Simulation summary

formula & space group & case & functional & remark & result & measured \\
\hline
cubic perovskite potassium magnesium chloride & - & - & r2SCAN meta-GGA & - & E$_{f}$ -2.20 eV/atom & - \\
CuAlS2 & Pmn21 & - & B1WC & - & theoretical minimum vertical band gap 1.447 eV & CuAlS2 (chalcopyrite, I-42d): band gap = 3.5 eV \\
ordered Mg$_{0.75}$Hg$_{0.25}$Te$_{0.25}$Se$_{0.75}$ & R3m & - & mBEEF & - & volume 28.6 Å^3/atom & - \\
BaSrMgGa$_{2}$Sb$_{4}$ & Cm & - & r2SCAN meta-GGA & - & volume 29.3 Å^3/atom & - \\
TbPtC$_{2}$ & Amm2 & -2% uniaxial strain along [100] & r2SCAN meta-GGA & doubtful: the cells may be in different spin or electronic states, so their differences needn't come from the stated change & DOS within ~0.2 eV of E$_{F}$ 1.159 states/eV per atom; Fermi velocity averaged over the Fermi surface 1.067 10⁵ m/s; spin polarisation of the electronic states near the Fermi level -85.12 %; largest atomic spin magnetic moment 5.688 Bohr magnetons & - \\
Mn2Pt5Co & P3m1 & - & MACE-MPA-0 (machine-learned potential) & - & volume 14.8 Å^3/atom & - \\
LaAgO$_{2}$ & P6$_{3}$/mmc & on the lattice of GdAgO2 & HSEsol & - & theoretical minimum vertical band gap 4.117 eV & - \\
SnPd2SeS2 & C2/m & - & PET-OMat-S (machine-learned potential) & - & volume 21.4 Å^3/atom & - \\
ordered MoOI$_{0.5}$Cl$_{3.5}$ & P1 & -0.75% biaxial strain in the (100) plane & rev-vdW-DF2 & - & m$_{e}$* 1.21 m0 & - \\
Al$_{3}$Se$_{2}$S & P3m1 & on the lattice of Ga3Se2S & r2SCAN+D3(BJ) & - & compression modulus 38 GPa & - \\
MgLaNO & Pca21 & - & DSH & - & theoretical minimum vertical band gap 3.061 eV & - \\
ordered MgS$_{0.2}$Se$_{0.2}$Te$_{0.6}$ & R3m & - & r2SCAN meta-GGA & - & theoretical VBM–CBM gap 2.28 eV & - \\